DFT-r2SCAN run on a-InGaZnO₄ (cooling rate 3 K/ps), O atom (bonded to 2 Ga and 1 Zn; to 2 In, 1 Ga and 1 Zn without the defect; 1.83 Å from the defect) at an O vacancy holding one H (charge -1; as H on metal; the missing O was bonded to 1 In, 1 Ga and 2 Zn; nearest metals Zn at 1.6 Å, Zn at 1.9 Å, Ga at 2.2 Å, In at 2.6 Å and Ga at 3.0 Å) (remark: such values missed their lab check; a learned potential made the glass; metals trap two of the electrons, and in HSE06 such forms are almost never as stable as charge +1; the sign means little, as η is near 1) finished: nuclear quadrupole coupling constant C_Q of ¹⁷O = 2.98 MHz, asymmetry parameter η of the electric field gradient tensor = 0.90